Simulation summary

Calculations on an O atom (bonded to 1 Ga at 1.83 Å, 1 Al at 1.86 Å and 1 Zn at 1.98 Å; 3.0 Å from the defect's centre; 0.8 Å into the amorphous InGaZnO4 from the interface) at a Ga vacancy with added 2 H (charge -1; 2.3 Å into the amorphous InGaZnO4 from the interface) in a stack of a-Al2O3 on a-InGaZnO4 with r²SCAN ΔSCF on HSE06 geometries (remark: atoms' shifts narrowly missed their lab check; one small model of the interface; includes a wider rearrangement of the stack; an unsure alignment; the passivant doesn't stay bonded at the defect) yield an O 1s XPS peak shift toward higher binding energy from the average position inside the amorphous InGaZnO4 before the defect is introduced of -0.16 eV. Calculations on a C atom (bonded to H and 3 F) of intact adsorbed CHF3 on bare monoclinic HfO2(-111) (coverage 0.76 per nm²) with r²SCAN ΔSCF on r²SCAN+rVV10 geometries (remark: not checked against measurements; less sure, as electrons probably drifted into a level that the hole pulls down) yield a ΔBE(C 1s) vs. C bonded to H and 3 F in CHF3(g) of -1.12 eV and a screening-induced part of the C 1s core-level shift relative to the C bonded to H and 3 F in free CHF3 molecules of -1.64 eV. Calculations on a Si dangling bond (backed by three O) with added Cl (charge 0; 5.0 Å into the amorphous SiO2 from the interface at the Si face (0001) of 4H-SiC; nearest its centre are Cl at 1.0 Å, Si at 1.0 Å and O at 2.1 Å) in a stack of SiO2/4H-SiC structure with polar interfaces with PBEsol on HSE06 geometries (remark: atoms' shifts narrowly missed their lab check; one small model of the interface) yield an initial-state contribution to the defect-induced Si 2p binding-energy shift of an atom 1.0 Å from the defect's center of 0.79 eV, an initial-state contribution to the defect-induced O 1s binding-energy shift of an atom 2.1 Å from the defect's center of 0.15 eV, an initial-state contribution to the defect-induced O 1s binding-energy shift of an atom 2.2 Å from the defect's center of 0.19 eV, an initial-state contribution to the defect-induced O 1s binding-energy shift of an atom 2.3 Å from the defect's center of 0.23 eV, an initial-state contribution to the defect-induced O 1s binding-energy shift of an atom 2.9 Å from the defect's center of -0.01 eV and an initial-state contribution to the defect-induced O 1s binding-energy shift of an atom 3.0 Å from the defect's center of -0.06 eV. Calculations on a regular Si-O bond adjacent to the HfSiO4/Si(001) interface (0.1 Å into the Si from interface 1, the upper (001) face of Si against HfSiO4, total charge 0, reaction: Si-O + H2 → Si-H + H-O) with r2SCAN (remark: one path at one site in one model; only H's modes are counted; not checked against measurements) yield a ZPE correction to the forward barrier (H) of 0.033 eV, a ΔE_ZPE‡ (forward, D) of 0.024 eV, a ZPVE correction to the reverse reaction barrier with H of -0.115 eV, a ZPE correction to the reverse activation energy (D) of -0.081 eV, a reaction-energy shift from zero-point motion for ¹H of 0.148 eV and a ZPE(final state) − ZPE(initial state), D isotope of 0.105 eV.